Calculated properties

compound; symmetry; case; functional; remark; result
Ge8Se7S; P-1; -; r2SCAN+D4; -; ΔH_f -0.23 eV per atom
In2AlN3; Cmc21; (100) surface; GGA-PBEsol; -; VBM depth below vacuum 5.30 eV
(20-21)-oriented In3Sn10Bi3 surface; P-62m; -; r2SCAN+rVV10; perhaps lowered by a distortion; surface energy per unit area 0.38 J/m^2
GST124 (GeSb2Te4); R3m; -; HSE; without spin-orbit coupling; computed E_g 0.43 eV
defect chalcopyrite zinc thiogallate; -; -; r2SCANh; -; computed E_g 3.59 eV
CsNb2S4; Pnnm; -; r2SCAN+rVV10; -; bulk modulus B 54 GPa
ScSnO2; R-3m; -; r²SCAN; -; "ρ 5.46 g/cc; decomposition energy ΔE_d (compound minus competing phases) 124 meV/atom; cohesive energy E_c 5.88 eV per atom; N(E_F) 0.10 per eV per atom"
Rh4Pd5; I4/mmm; -; OFR2; -; net spin moment 0.00 μB/atom
KLiSe; P4/nmm; -; HSE06 with spin-orbit coupling; -; "difference between the direct and fundamental band gaps (HSE06+SOC) 0.02 eV; decrease in the HSE06 bandgap on including SOC 0.13 eV"
Cu2ZnSiTeSe3; Cm; -; r²SCAN; -; computed E_g 0.67 eV
(301)-oriented Pt5Au4 surface; I4/mmm; -; r²SCAN; -; workfunction 5.60 eV
Na3Se2S; P-62m; -; HSE; -; computed direct band gap 1.98 eV
Ba3Ta4O12; Im-3m; -; r²SCAN; -; "width of the hyperbolic energy window 0.00 eV; lowest principal plasma energy 3.70 eV; E_p,mid/E_p,max of the three principal plasma energies 1; luminous transmittance in daylight (10 nm film) 98 %; negative of the ratio of the real to the imaginary part of the permittivity at 633 nm 0.00; polarised reflectance contrast ΔR at 633 nm 0 points"
(010)-oriented Au2InTe3 surface; Cc; -; r2SCAN+rVV10; -; surface energy per unit area 0.36 J/m^2
Mg4CdS5; R3m; -; r2SCAN+rVV10; -; ΔH_f -1.47 eV per atom
Sr4Zn; I4/mmm; (110) surface; r²SCAN; -; workfunction 2.63 eV